DFT-PBEsol run on PbRh₁₀Sn (space group C2/m), [100] axis strained uniaxially by +2% (remark: without LO-TO splitting) finished: highest optical phonon frequency at Γ = 228 cm⁻¹
DFT-HSE06 run on BaPb₂SnTe₄ (space group P2/m) (remark: doubtful) finished: conduction-band effective mass = 0.14 m_e
DFT-PBEsol run on Ba₄CP (space group P2/m) finished: lowest q = 0 optical phonon frequency ν_opt (minus sign if imaginary) = 44.25 cm⁻¹
LAK run on GaH₃ (space group Immm) finished: calculated band-gap energy = 0.00 eV
PET-OMAD-S (machine-learned potential) run on MoPtRhTa (space group Pmmm) finished: V/N = 15.0 Å³/atom
MACE-MPA-0 (machine-learned potential) run on CK₂N₂ (space group C2/m) finished: V/N = 18.1 Å³/atom
DFT-r2SCAN run on As₂Ga₃InP₂ (space group P3m1) (remark: doubtful) finished: lattice thermal conductivity κL along c at 300 K = 13.18 W m⁻¹ K⁻¹
DFT-r2SCAN run on Sc₃SeTe₂ (space group P3̄m1), [0001] axis strained uniaxially by -4.5% finished: density of electronic states g(E) within roughly 0.2 eV on either side of the Fermi level = 0.694 states/eV per atom, strain energy Es = 9.674 meV/atom, uniaxial stress σ (positive in tension) = -2.935 GPa